| crystal | system | theory | remark | coadsorption energy Eco-ads of both molecules before they react, negative if bound [eV] | energy change on going from the separated reactants to the separated products [eV] | pre-desorption reaction energy, from separated reactants to adsorbed products [eV] | E(both gaseous products desorbed) − E(both adsorbed) [eV] |
|---|---|---|---|---|---|---|---|
| alpha-cristobalite SiO2 (101) surface, single silanol coverage 4.9 /nm² | reaction O-Fe(C5H5)* + H2O + H2O → O-Fe(OH)* + CpH + H2O (co-reactant's ligand exchange; following O-H* + FeCp2 → O-Fe(C5H5)* + CpH; the grafted Fe is bonded to one O and one OH of the surface), 1.63 nm² cell | r2SCAN+rVV10 | not checked against measurements | -1.56 | 0.28 | -1.73 | 2.01 |